First-principles data

At the r²SCAN on HSE06 geometries level, the beryllium–beryllium complex (Be_{Ga}–Be_{Ga}) in gallium mononitride (GaN) (charge -1, spin 1/2, about Cs symmetry, nucleus: Ga with 4 N at 1.93 to 1.96 Å, 1.94 Å from the atom with the most spin, mean of 2 alike) (remark: the isotropic part lacks core polarization; in a test radical the isotropic part was over 25% off the all-electron value) shows an isotropic hf interaction constant a of ⁶⁹Ga of -111 MHz and a dipolar hyperfine coupling T(⁶⁹Ga) (A∥ = A_iso + 2T) of 1.53 MHz.